Computed values

1. reaction of W(OH)2F4 with H2O to form W(OH)3F3 and HF in the gas phase: r²SCAN-D4//ωB97X-D3(BJ) (remark: the same calculation in ωB97M-V missed its lab check on transition metals' reaction enthalpies) Δ_rH(298 K) 24.7 kJ/mol
2. the gas-phase abstraction Sn(CH3)4 + H → Sn(CH2)(CH3)3 + H2: r²SCAN-D4//ωB97X-D3(BJ) Δ_rH(298 K) -18.7 kJ/mol
3. the gas-phase oxidative addition Rh(C2H4)(acac) + H2S → RhH(C2H4)(acac)(SH), acac: acetylacetonate: r²SCAN-D4//ωB97X-D3(BJ) (remark: the same calculation in ωB97M-V missed its lab check on transition metals' reaction enthalpies) Δ_rH(298 K) -137.5 kJ/mol
4. vapor-phase SiF2 insertion into a bond of MoF5 producing Mo(SiF3)F4: r²SCAN-D4//ωB97X-D3(BJ) (remark: the same calculation in ωB97M-V missed its lab check on transition metals' reaction enthalpies) Δ_rH(298 K) -200.8 kJ/mol
5. gas-phase reaction Co(acac)2 + SiH2Cl2 → Co(acac)Cl + SiH2ClOC(CH3)(CHC(CH3)(O)), acac: acetylacetonate: r²SCAN-D4//ωB97X-D3(BJ) (remark: not checked against measurements) Δ_rH(298 K) 51.5 kJ/mol
6. gas-phase oxidative addition MoCp(CO)(NO) + HBr → MoHCpBr(CO)(NO): PBE0-D3(BJ)//ωB97X-D3(BJ) (ωB97X-V for some structures) (remark: the same calculation in ωB97M-V missed its lab check on transition metals' reaction enthalpies; the path may end in a higher isomer of the product) Δ_rH(298 K) -181.6 kJ/mol
7. ligand exchange between MoF5 and SiH3N(CH3)2 to give Mo(N(CH3)2)F4 and SiH3F in the gas phase: ωB97M-V//ωB97X-D3(BJ) (remark: not checked against measurements) Δ_rH(298 K) -127.5 kJ/mol, reaction Gibbs energy Δ_rG at 100 °C and 1 bar -117.0 kJ/mol, reaction Gibbs energy Δ_rG at 200 °C and 1 bar -114.2 kJ/mol, reaction Gibbs energy Δ_rG at 300 °C and 1 bar -111.5 kJ/mol, reaction Gibbs energy Δ_rG at 400 °C and 1 bar -108.8 kJ/mol
8. reaction of InCl2F with HCl to form InCl3 and HF in the gas phase: PBE0-D3(BJ)//ωB97X-D3(BJ) Δ_rH(298 K) -58.8 kJ/mol
9. bimolecular gas-phase exchange WOF4 + GeH4 → WH(O)F3 + GeH3F: PW6B95-D3(BJ)//ωB97X-D3(BJ) (remark: not checked against measurements) Δ_rH(298 K) 78.3 kJ/mol
10. bimolecular gas-phase exchange MoH(O)2I + SiH4 → MoH2(O)2 + SiH3I: r²SCAN-D4//ωB97X-D3(BJ) (remark: not checked against measurements) Δ_rH(298 K) 80.7 kJ/mol
11. gas-phase oxidative addition Rh(MeCp) + SiHCl3 → RhH(SiCl3)(MeCp): PW6B95-D3(BJ)//ωB97X-D3(BJ) (remark: the same calculation in ωB97M-V missed its lab check on transition metals' reaction enthalpies; an atom bridges the metal and another atom in the product) Δ_rH(298 K) -216.9 kJ/mol
12. the gas-phase protolysis RhCl3 + HN(CH3)2 → Rh(N(CH3)2)Cl2 + HCl: PW6B95-D3(BJ)//ωB97X-D3(BJ) (remark: the same calculation in ωB97M-V missed its lab check on transition metals' reaction enthalpies; a ground state's spin is unsure) Δ_rH(298 K) -44.8 kJ/mol